{"compound": "orthorhombic Be4Ba3Si4B4O21", "space_group": "Pmn21", "method": "r2SCAN", "high-frequency dielectric constant": 2.96, "frequency of the lowest Γ-point optical mode [cm^-1]": 39, "maximum zone-center phonon frequency with LO-TO splitting [cm^-1]": 1409, "average polar-mode frequency ⟨ω⟩ [cm^-1]": 137}
{"compound": "Y4CoAl3W4O24", "space_group": "P1", "system": "(100) surface, no spin", "method": "r2SCAN+rVV10", "remark": "may be polar", "surface energy [J/m^2]": 2.1}
{"compound": "tetragonal PtZnTeO6", "space_group": "P42nm", "method": "HSE06", "total magnetic moment per atom [μB/atom]": 0.0}
{"compound": "CaPb3Te4", "space_group": "Pm-3m", "system": "temperature: 600, bands: hse06, carriers: holes, doping: 19", "method": "AMSET without the carriers' screening of phonons (r2SCAN's bands fitted to HSE06's, with spin-orbit coupling)", "p-type Seebeck coefficient S (10¹⁹ cm⁻³, 600 K, AMSET) [uV/K]": 224, "AMSET power factor S²σ at optimal hole doping at 600 K [μW/(cm K²)]": 24.9, "p-type PF_max (AMSET, best axis, 600 K) [μW/(cm K²)]": 24.9, "AMSET peak σS² along the most favorable axis divided by σS² along the least favorable axis at equal p-type doping and 600 K": 1.0, "peak p-type ZT at 600 K with an assumed lattice thermal conductivity": 0.46}
{"compound": "monoclinic SnRb4CsP3", "space_group": "P21/c", "method": "HSE06", "theoretical band gap [eV]": 1.4}
{"compound": "ScTiB4", "space_group": "Pmma", "method": "PBEsol", "total magnetic moment per atom [μB/atom]": 0.0}
{"compound": "zinc-blende InP", "space_group": "F-43m", "system": "bands: hse06, direction: fastest, kelvin: 300, field: 100, length: 50, mass: 0.067", "method": "ensemble Monte Carlo (on r2SCAN's valleys corrected by HSE06, with an input set by hand)", "remark": "with an input chosen by hand", "maximum electron drift velocity [10⁷ cm/s]": 2.76, "field required for 90% of maximum electron velocity [kV/cm]": 7.1, "threshold field Eth for peak electron velocity [kV/cm]": 9.7, "electron velocity roll-off from the peak field Ep to 2E_p [%]": 43, "electron drift velocity at 100 kV/cm [10⁷ cm/s]": 0.94, "mean electron energy ⟨E⟩ (F = 100 kV/cm) [eV]": 0.891}
{"compound": "(110)-oriented tetragonal HgCs2SiTe4 surface", "space_group": "I-42m", "method": "r2SCAN+rVV10", "surface energy [J/m^2]": 0.2}
{"compound": "beta-tellurium(VI) oxide", "method": "MPB, on r2SCAN with the gap of HSE06", "minimum center-to-center spacing of two waveguides at a wavelength of 450 nm [nm]": 667}
{"compound": "Cu3O2(BO3)", "space_group": "P21/c", "method": "Boltzmann equation in r2SCAN+U", "remark": "without scattering by spins", "κL,max/κL,min at 300 K from the r²SCAN+U phonon BTE": 1.60, "smallest principal value of the lattice thermal conductivity tensor at 300 K from the Boltzmann transport equation with r²SCAN+U [W/m·K]": 3.71, "r2SCAN+U direction-averaged lattice thermal conductivity κL at 300 K [W/m·K]": 4.90}
{"compound": "Na4CdP2", "space_group": "I212121", "method": "r2SCAN+rVV10", "total magnetic moment per atom [μB/atom]": 0.0}
{"compound": "(11-20)-oriented rhombohedral magnesium polonide surface", "space_group": "R-3m", "method": "r2SCAN", "surface energy [J/m^2]": 0.4}
{"compound": "tetragonal Ga2Cu2Co", "space_group": "I4/mmm", "method": "r2SCAN", "highest magnetic moment on any atom [μ_B]": 0.90, "magnetisation μ0M [T]": 0.16, "magnitude of the spin polarization at the Fermi level [%]": 12, "magnetic energy difference ΔE = E_other − EFM (lowest-energy other order) [meV per magnetic atom]": 5}
{"compound": "(10-10)-oriented rhombohedral SnFe8 surface", "space_group": "R-3", "method": "r2SCAN", "vacuum work function [eV]": 4.6}
{"compound": "hexagonal Zn3Cd3Nd2Ge3", "space_group": "P-62m", "method": "a learned potential, on a structure that the potential relaxed and DFT didn't", "volume after relaxation with a machine-learning interatomic potential instead of DFT [Å³ per atom]": 20.44, "ΔEf with both energy and relaxation from an ML potential instead of DFT [eV per atom]": -0.340, "MLIP energy above competing phases (MLIP-relaxed structure, no DFT relaxation) [meV atom⁻¹]": 87}
{"compound": "rhombohedral SnGeTe2", "space_group": "R3m", "method": "strained cells' stresses (r2SCAN+rVV10)", "longitudinal elastic modulus (AMSET input) [GPa]": 50}